Compound  Space group  Functional  Result
CdSiSb$_2$  I$\bar{4}$2d, #122  DFT (PBEsol)  bulk modulus 51 GPa
CuAl$_3$Ga$_2$O$_8$  Imm2, #44  DFT (PBEsol)  bulk modulus 194 GPa
Cs$_2$LiInCl$_6$  P$\bar{3}$m1, #164  HSEsol  calculated minimum direct band gap 4.943 eV
FeRuRhGe  F$\bar{4}$3m, #216  HISS  lowest optical phonon frequency at Γ (imaginary shown as negative) 204.9 1/cm